Computed values

When ZnPbP₁₄ in Pnma is calculated with DFT-r2SCAN, the mean atomic volume is 21 Å^3/atom.